Simulation summary

According to r2SCAN meta-GGA, Ag4 Ir1 Mg5 (P4/mmm, tetragonal) has a DOS(EF) (with SOC) of 0.30 per eV per atom.
According to r2SCAN+rVV10, Ni1 Ta2 Te5 (Cmcm, orthorhombic) has a DOS(EF) (with SOC) of 0.22 per eV per atom.
According to r2SCAN meta-GGA, Ba6PtAu5 (Cmmm) has a DOS(EF) (with SOC) of 0.73 per eV per atom.
According to r2SCAN meta-GGA, ordered Hf₀.₈Zr₀.₂Rh (P4/mmm, tetragonal) has a DOS(EF) (with SOC) of 0.78 per eV per atom and a cohesive energy per atom with spin-orbit coupling (SOC) of 6.47 eV/atom.
According to r2SCAN meta-GGA, Mg2BiN (R-3m) has a DOS(EF) (with SOC) of 0.11 per eV per atom.
At the r2SCAN meta-GGA level, Sc8IrSn2 (C2/m) shows a DOS(EF) (with SOC) of 0.71 per eV per atom.
According to r2SCAN meta-GGA, Ag1 Au4 Bi1 (P6/mmm, hexagonal) has a DOS(EF) (with SOC) of 0.36 per eV per atom.
At the r2SCAN meta-GGA level, Hf2Ni2Ga (Cmmm) shows a DOS(EF) (with SOC) of 0.59 per eV per atom.
At the r2SCAN+rVV10 level, ordered La₃AsTe₁.₅S₀.₅ (C2/m, monoclinic) shows a DOS(EF) (with SOC) of 0.39 per eV per atom.
According to r2SCAN meta-GGA, Ga2 Hf1 Ni1 (Cmcm, orthorhombic) has a DOS(EF) (with SOC) of 0.46 per eV per atom.
At the r2SCAN+rVV10 level, Ag1 Sn4 Te5 (I4/mmm, tetragonal) shows a DOS(EF) (with SOC) of 0.41 per eV per atom.
According to r2SCAN meta-GGA, Al1 Hf2 Nb1 (P4/mmm, tetragonal) has a DOS(EF) (with SOC) of 0.73 per eV per atom and a cohesive energy per atom with spin-orbit coupling (SOC) of 5.72 eV/atom.
According to r2SCAN meta-GGA, Cu1 Ga1 Pd1 Pt1 (Pmmm, orthorhombic) has a DOS(EF) (with SOC) of 0.18 per eV per atom.
At the r2SCAN meta-GGA level, Al2 Au1 Rh1 (P4/mmm, tetragonal) shows a DOS(EF) (with SOC) of 0.35 per eV per atom.
At the r2SCAN+rVV10 level, Au1 Cu1 Rb1 Se2 (Cmme, orthorhombic) shows a DOS(EF) (with SOC) of 0.62 per eV per atom.
According to r2SCAN meta-GGA, Ni7 Sn1 (P-6m2, hexagonal) has a DOS(EF) (with SOC) of 1.25 per eV per atom.
According to r2SCAN meta-GGA, Bi1 Pt7 Sb2 (I4/mmm, tetragonal) has a DOS(EF) (with SOC) of 0.32 per eV per atom.
At the r2SCAN+rVV10 level, Au2 Sb2 Sr3 (C2/m, monoclinic) shows a DOS(EF) (with SOC) of 0.42 per eV per atom.
According to r2SCAN+rVV10, Ba1 Ir1 Sr3 (Cmcm, orthorhombic) has a DOS(EF) (with SOC) of 0.63 per eV per atom.
According to r2SCAN meta-GGA, TaV3Mo8 (Cmmm) has a DOS(EF) (with SOC) of 0.57 per eV per atom.
According to r2SCAN meta-GGA, Fe3 Sc1 Ta2 (P4/mmm, tetragonal) has a DOS(EF) (with SOC) of 0.50 per eV per atom and a cohesive energy per atom with spin-orbit coupling (SOC) of 5.53 eV/atom.
At the r2SCAN meta-GGA level, Pt7 Zn3 (C2/m, monoclinic) shows a DOS(EF) (with SOC) of 0.66 per eV per atom and a cohesive energy per atom with spin-orbit coupling (SOC) of 4.43 eV/atom.
At the r2SCAN meta-GGA level, WCr22C6 (Fm-3m) shows a DOS(EF) (with SOC) of 0.59 per eV per atom and a cohesive energy per atom with spin-orbit coupling (SOC) of 4.36 eV/atom.
According to r2SCAN meta-GGA, Mn2Pt9Ga (P4/mmm) has a DOS(EF) (with SOC) of 0.71 per eV per atom.
At the r2SCAN meta-GGA level, Cr5 Ra1 Se8 (C2/m, monoclinic) shows a DOS(EF) (with SOC) of 0.33 per eV per atom.
According to r2SCAN+rVV10, Rb3Pu2ZrSe6 (C2/m) has a DOS(EF) (with SOC) of 0.46 per eV per atom.
At the r2SCAN meta-GGA level, Ag7 Ga2 Sn2 Zn1 (Cmmm, orthorhombic) shows a DOS(EF) (with SOC) of 0.33 per eV per atom.
According to r2SCAN meta-GGA, Al12 Au1 Mg16 (Cm, monoclinic) has a DOS(EF) (with SOC) of 0.35 per eV per atom.
According to r2SCAN meta-GGA, Fe3 Hf5 (P4/mmm, tetragonal) has a DOS(EF) (with SOC) of 0.64 per eV per atom and a cohesive energy per atom with spin-orbit coupling (SOC) of 5.55 eV/atom.
At the r2SCAN meta-GGA level, ScPt2Sn (Fm-3m) shows a DOS(EF) (with SOC) of 0.48 per eV per atom.
At the r2SCAN meta-GGA level, K1 Ni1 S3 U1 (Cmcm, orthorhombic) shows a DOS(EF) (with SOC) of 0.29 per eV per atom.
At the r2SCAN meta-GGA level, Al3 Pd12 Ta1 (P4/mmm, tetragonal) shows a DOS(EF) (with SOC) of 0.46 per eV per atom.